* BaCrF6 in R-3m, rhombohedral: MVS total magnetic moment per atom 0.2 μ_B/atom
* PtCuAl4 in R-3m, rhombohedral: DFT (r2SCAN) density of states within about 0.2 eV of the Fermi energy 0.331 states/eV per atom, Drude plasma energy ħω_p averaged over directions 7.477 eV, in-plane Drude plasma frequency 7.672 eV, ωp ∥ c 7.070 eV, (ρλ)_avg over directions 9.251 10⁻¹⁶ Ω m², in-plane ρλ product 8.774 10⁻¹⁶ Ω m²
* Mg2FeH6 in Fm-3m: DFT-LDA formation enthalpy -0.5 eV atom⁻¹; vs observed: formation enthalpy -232.2 kJ/mol
* NiPd2In3 in P-3m1: SevenNet-0 (machine-learned potential) average volume per atom 17 Å³/atom